formula, space group, case, theory, result
Ca2Pd2O5, Pnma, -, r²SCAN, crystallographic density D_x 5.36 g/cm3; decomposition energy (negative if stable) 78 meV/atom; cohesive energy (E_coh) 4.70 eV per atom
Sr2MgPbO, "P4/mmm, #123", -, r2SCAN+rVV10, E_f -1.4 eV per atom
Ta8Sn, "P-3m1, #164", -, r²SCAN, magnetization M 0.0 μ_B/atom
Rb3Li(BF4)4, Pm, (210) surface, r²SCAN, surface formation energy 0.1 J/m2
Ti4C, "Cmmm, #65", -, r²SCAN, computed energy gap 0.0 eV
NaZn2, "Fd-3m, #227", -, r²SCAN, crystallographic density D_x 4.70 g/cm3; cohesive energy (E_coh) 1.38 eV per atom; density of states at the Fermi level 0.225 per eV per atom
Si2Se3, R-3, -, r2SCAN+rVV10, crystallographic density D_x 3.44 g/cm3; decomposition energy (negative if stable) 11 meV/atom; cohesive energy (E_coh) 3.99 eV per atom
BaTi(BO3)2, "R-3m, #166", -, r2SCAN+rVV10, crystallographic density D_x 4.27 g/cm3; cohesive energy (E_coh) 6.78 eV per atom
Ti2Ga2N, "P21/m, #11", -, r²SCAN, crystallographic density D_x 5.84 g/cm3; decomposition energy (negative if stable) 111 meV/atom; cohesive energy (E_coh) 4.94 eV per atom; density of states at the Fermi level 0.48 per eV per atom
BaNi2Ge, "Pmmn, #59", -, PBEsol+DMFT at 600 K with a fixed double counting, "magnetic-ion character at the poorer band edge in DMFT, set to 0 if gapless or if a wide band determines the gap 0.00 %"
YCoSi2, "Cmcm, #63", -, r²SCAN, shear modulus 66 GPa; Young's modulus 169 GPa
Pt4Ge5, "Pnma, #62", -, r²SCAN, magnetization M 0.0 μ_B/atom